hydroxylated α-cristobalite SiO$_2$(101) (single silanols, 4.9 OH/nm²), C atom (in C12H14Y; bonded to H, 2 C and Y; one of 8 alike) of the adsorbed product of the step O-H* + Y(MeCp)3 → O-Y(MeCp)2* + MeCpH, at a coverage of 0.61/nm² by r2SCAN on r2SCAN+rVV10 geometries (remark: the product may have lower forms) → C Bader charge (ground state) -0.20 e, C Bader charge (core-hole state, incl. hole charge) -1.30 e, Bader electron gain ΔN of the adsorbate in response to core ionization (overestimates the transferred charge) 0.08, initial-state ΔBE(C 1s) range across like atoms (max − min) 0.16 eV
fluorinated monoclinic HfO2(-111), with 18.3 F per nm², C atom (bonded to H and 2 C; one of 3 alike) of intact adsorbed MgCp2, coverage 0.76 per nm² by r2SCAN on r2SCAN+rVV10 geometries (remark: the surface is metastable, as it has a lower form; partly dissociated, with a bond stretched by over 18%; a bond of the surface opens; less sure, as electrons probably drifted into a level that the hole pulls down) → C Bader charge (core-hole state, incl. hole charge) -1.18 e, Bader electron gain ΔN of the adsorbate in response to core ionization (overestimates the transferred charge) 0.18
hydroxylated monoclinic ZrO2(001), with 7.5 bridging OH per nm², C atom (in C4H10AlO; bonded to H, O and 2 C) of the adsorbed product of the step O-H* + AlMe2(OiPr) → O-AlMe(OiPr)* + CH4, coverage 0.93 per nm² by r2SCAN on r2SCAN+rVV10 geometries (remark: the product may have lower forms) → C Bader charge (ground state) 0.52 e, C Bader charge (core-hole state, incl. hole charge) -0.56 e, Bader electron gain ΔN of the adsorbate in response to core ionization (overestimates the transferred charge) 0.15